Formula & Symmetry & Functional & Ratio of bulk modulus to shear modulus & Speed of sound (longitudinal) [km/s] & Shear wave velocity [km/s] & Average speed of sound [km/s] & θ$_{Debye}$ [K] & Theoretical minimum κ$_{L}$ [W/m·K] \\
\hline
Cu$_{3}$LaS$_{3}$ & R$\bar{3}$ & r2SCAN & 2.40 & 4.78 & 2.48 & 2.77 & 310 & 0.77 \\